Simulation summary

When the (N<sub>C</sub> + B<sub>C</sub>) complex in 3C-SiC in F-43m (3C polytype, charge +1, spin 1/2, about Cs symmetry, nucleus: Si with 2 C at 1.87 Å, 1 B at 1.91 Å and 1 N at 1.92 Å, 1.91 Å from the atom with the most spin) is calculated with DD-PBE0 on HSE06 geometries (remark: the isotropic part lacks core polarization), the isotropic hyperfine constant a(²⁹Si) is 21.8 MHz and the ²⁹Si dipolar hyperfine coupling T (A∥ = a<sub>iso</sub> + 2T) is 0.36 MHz.